| compound | space group | case | method | result |
|---|---|---|---|---|
| Ru₃Ta | Pm-3m | uniaxially strained by +1.5% along [110], zero transverse strain | LDA (VWN) | DOS within ~0.2 eV of E_F 1.156 states/eV per atom; ⟨v_F⟩ 4.676 10⁵ m/s |
| AgY₆Mg | P-6m2 | - | PBE+SOC | DOS within ~0.2 eV of E_F 1.449 states/eV per atom |
| Au2Ni3Sn2 | C2/m | - | PBE | DOS within ~0.2 eV of E_F 0.675 states/eV per atom |
| MoB | I4₁/amd | under uniaxial strain of +2% in the [110] direction | PBEsol | DOS within ~0.2 eV of E_F 0.341 states/eV per atom; energy difference ΔE with respect to the unstrained lattice 6.897 meV/atom; uniaxial tensile stress (negative in compression) 10.71 GPa |
| NbW2Mo3 | Cmm2 | -1.5% biaxial strain in the (010) plane | PBE | DOS within ~0.2 eV of E_F 0.491 states/eV per atom; energy difference ΔE with respect to the unstrained lattice 11.19 meV/atom; average of the two in-plane principal stresses (tension taken as positive) -7.291 GPa |
| In₈CdFe | C222 | shear strain of +3.6% between the [010] and [100] directions | WC | DOS within ~0.2 eV of E_F 0.576 states/eV per atom; spin polarization around the Fermi energy -33.25 %; maximum spin magnetic moment on a single atom 2.078 μB; energy difference ΔE with respect to the unstrained lattice 0.847 meV/atom; stress in shear 0.306 GPa |
| NbTaS₂F₄ | P4/mmm | under uniaxial strain of -1% in the [100] direction | PBE | DOS within ~0.2 eV of E_F 0.428 states/eV per atom |
| Ni₂Pd | Immm | - | rSCAN | DOS within ~0.2 eV of E_F 1.339 states/eV per atom; ⟨v_F⟩ 2.736 10⁵ m/s; spin polarization around the Fermi energy -79.25 %; maximum spin magnetic moment on a single atom 0.853 μB |